DFT-HSE06 predicts that tetragonal AlP (aluminum phosphide) (space group No. 136) ((100)-plane biaxial strain: +3%) has a calculated band gap of 2.10 eV. Measurements on unstrained AlP (phase not stated) find a band gap of 2.45 eV (approximate). DFT-HSE06 predicts that ZrIr2Pt (space group P4/mmm) has a compression modulus of 287 GPa.